Computed values

With PBE, we obtain for LaAuTe (P-62m) a magnetization M of 0.0 Bohr magnetons per atom.

With r²SCAN+U, we obtain for Sr3Bi2Fe2O9 (C2/m) a formation energy of -2.2 eV per atom.